Simulation summary

AgHf₂N (Cmcm)
functional: HSE
computed band-gap energy: 0.00 eV